DFT (r2SCAN) run on Ag2ZnInS4 (I-4) finished: imaginary part of the interband dielectric function at 3 eV = 0.91, imaginary part of the interband dielectric function at 5 eV = 4.8
DFT (r2SCAN) run on L12 Ni3Mn (Pm-3m, no. 221) finished: imaginary part of the interband dielectric function at 3 eV = 22, imaginary part of the interband dielectric function at 5 eV = 6.5
DFT (r2SCAN) run on Al5CrHf (P4/mmm, no. 123) finished: imaginary part of the interband dielectric function at 3 eV = 17, imaginary part of the interband dielectric function at 5 eV = 11
DFT (r2SCAN) run on Sn6LaCa (P4/mmm, no. 123) finished: imaginary part of the interband dielectric function at 0.5 eV = 92, imaginary part of the interband dielectric function at 0.75 eV = 82, imaginary part of the interband dielectric function at 1 eV = 73, imaginary part of the interband dielectric function at 1.25 eV = 49, imaginary part of the interband dielectric function at 1.5 eV = 38, imaginary part of the interband dielectric function at 2 eV = 20
DFT (r2SCAN) run on ZnCuBa (C2/m, no. 12) finished: imaginary part of the interband dielectric function at 0.5 eV = 80, imaginary part of the interband dielectric function at 0.75 eV = 47, imaginary part of the interband dielectric function at 1 eV = 30, imaginary part of the interband dielectric function at 1.25 eV = 25, imaginary part of the interband dielectric function at 1.5 eV = 18, imaginary part of the interband dielectric function at 2 eV = 12
DFT (r2SCAN) run on Rh2Ba3O7 (I4/mmm, no. 139) finished: imaginary part of the interband dielectric function at 0.5 eV = 2.4, imaginary part of the interband dielectric function at 0.75 eV = 9.2, imaginary part of the interband dielectric function at 1 eV = 1.2, imaginary part of the interband dielectric function at 1.25 eV = 2.3, imaginary part of the interband dielectric function at 1.5 eV = 2.9, imaginary part of the interband dielectric function at 2 eV = 4.6
DFT (r2SCAN) run on Ni6BaB4 (P-3m1, no. 164) finished: imaginary part of the interband dielectric function at 3 eV = 10, imaginary part of the interband dielectric function at 5 eV = 5.2
DFT (r2SCAN) run on Ga2Cu4Sr (I4/mcm, no. 140) finished: imaginary part of the interband dielectric function at 0.5 eV = 70, imaginary part of the interband dielectric function at 0.75 eV = 32, imaginary part of the interband dielectric function at 1 eV = 26, imaginary part of the interband dielectric function at 1.25 eV = 19, imaginary part of the interband dielectric function at 1.5 eV = 13, imaginary part of the interband dielectric function at 2 eV = 8.0